{"compound": "Cu2Sn2As2PSb", "space_group": "P1, no. 1", "method": "DFT-HSE06", "remark": "doubtful: it includes the strain energy of another functional's geometry", "ΔE_f [eV/atom]": 0.0}
{"compound": "Y6N5F", "space_group": "C2/m", "system": "(010) surface, 15.5 Å film", "method": "r2SCAN+SOC", "average DOS within approximately ±0.2 eV of the Fermi level [states/eV per atom]": 0.212}
{"compound": "Ni8Sb", "space_group": "I4/mmm, no. 139", "method": "PET-OMat-S (machine-learned potential)", "elastic stiffness coefficient c44 [GPa]": 85.62, "Poisson's ratio (Hill)": 0.347, "polycrystalline P-wave velocity [km s⁻¹]": 5.370, "v_t (polycrystal) [km s⁻¹]": 2.597, "Θ_D (elastic) [K]": 383.1}
{"compound": "YLuO3", "space_group": "Cm, no. 8", "system": "substitutional S impurity at the O site (site 7 of 9), 1/18 substitution", "method": "MACE-MPA-0 (machine-learned potential)", "energy of substitution [eV]": 4.7}